When butanoic acid adsorbed on methylated a-SiO2 (SiOCH model) with 2.8 Si-CH3 and 1.4 OH per nm² (A = 1.45 nm² per cell) is calculated with transition-state theory on ωB97M-V//r²SCAN+rVV10 (remark: not checked against measurements; one patch of a glass that a learned potential made; the slab may have a lower form), the Arrhenius activation energy of molecular desorption at 250 °C is 0.87 eV, the log10 k_des (k_des in s⁻¹) for desorption of the intact molecule at 150 °C is 7.6, the log10 k_des (k_des in s⁻¹) for desorption of the intact molecule at 250 °C is 9.6, the log10 k_des (k_des in s⁻¹) for desorption of the intact molecule at 350 °C is 10.9 and the log10 k_des (k_des in s⁻¹) for desorption of the intact molecule at 450 °C is 11.8.